First-principles data

According to SevenNet-0 (machine-learned potential), ZrGeO4 (I-4m2) has a lowest optical phonon at the zone centre (negative if imaginary) of 126.2 cm⁻¹.
According to GGA-PBE, cubic ZnS ((001)-plane biaxial strain: +3%, cell clamped out of plane) has a lowest optical phonon at the zone centre (negative if imaginary) of 234.7 cm⁻¹.
According to rev-vdW-DF2, HfTe2 (P-3m1) (+2.4% uniaxial strain along [0001]) has a lowest optical phonon at the zone centre (negative if imaginary) of 88.44 cm⁻¹.
According to SevenNet-l3i5 (machine-learned potential), RhCuAl₃ (P3̄m1) has a lowest optical phonon at the zone centre (negative if imaginary) of 61.41 cm⁻¹.
According to SevenNet-0+D3(BJ) (machine-learned potential), LiAsNF (R3m) (remark: doubtful: it relaxed to a cell whose proportions differ from the given one's by over 8%) has a lowest optical phonon at the zone centre (negative if imaginary) of 24.47 cm⁻¹.
At the GGA-PBEsol level, wurtzite Si₀.₅Ge₀.₅ (P6₃mc) ((112̄0)-plane biaxial strain: +2.4%, cell clamped out of plane) shows a lowest optical phonon at the zone centre (negative if imaginary) of 71.63 cm⁻¹.
At the GFN1-xTB (tight binding) level, a freestanding sheet of MoS₂ (uniaxial strain εxx = -2%, x ∥ shortest lattice vector) shows a lowest optical phonon at the zone centre (negative if imaginary) of 241.4 cm⁻¹.
At the CHGNet 0.3.0+D3(BJ) (machine-learned potential) level, ordered W₀.₇₅Mo₀.₂₅S₂ (P6̄m2) shows a lowest optical phonon at the zone centre (negative if imaginary) of 12.47 cm⁻¹.